DFT results

| Compound | Symmetry | System | Method | Result |
|---|---|---|---|---|
| CoPt₂Cu₂ | R3̄m, No. 166 | (101̄1)-oriented surface, film 4.6 angstroms in thickness | PBEsol+DMFT | largest lasting moment of a d shell in the paramagnet 1.684 μB; largest instantaneous moment of a d shell 1.960 μB; mass enhancement of the quasiparticles 3.434 |
| Ta₂NbWCo₈ | P3m1, No. 156 | - | PBEsol+DMFT | largest lasting moment of a d shell in the paramagnet 0.391 μB; largest instantaneous moment of a d shell 1.746 μB |
| Nb₄NiP | P4/mcc, No. 124 | (101)-oriented surface, film 3.8 angstroms in thickness | PBEsol+DMFT | largest lasting moment of a d shell in the paramagnet 0.148 μB; largest instantaneous moment of a d shell 1.765 μB; mass enhancement of the quasiparticles 1.162 |
| RuAgO₄ | P1̄, No. 2 | - | PBEsol+DMFT | largest lasting moment of a d shell in the paramagnet 0.376 μB; largest instantaneous moment of a d shell 1.656 μB; mass enhancement of the quasiparticles 1.284 |
| Pd₂NiAu | R3̄m, No. 166 | (112̄0)-oriented surface, film 4.1 angstroms in thickness | PBEsol+DMFT | largest lasting moment of a d shell in the paramagnet 0.918 μB; largest instantaneous moment of a d shell 1.053 μB |
| Fe2CoGaC | P2/m | N substituting for C, 1 in 6 | PBEsol+DMFT | largest lasting moment of a d shell in the paramagnet 1.089 μB; largest instantaneous moment of a d shell 2.025 μB |
| V₂AuS₄ | Imm2, No. 44 | (110)-oriented surface, film 6.1 angstroms in thickness | PBEsol+DMFT | largest lasting moment of a d shell in the paramagnet 0.356 μB; largest instantaneous moment of a d shell 1.788 μB; mass enhancement of the quasiparticles 1.288 |
| V2Se3 | C2/m | neutral V vacancy (7-fold site), 30-atom cell | PBEsol+DMFT | largest lasting moment of a d shell in the paramagnet 0.450 μB; largest instantaneous moment of a d shell 1.917 μB |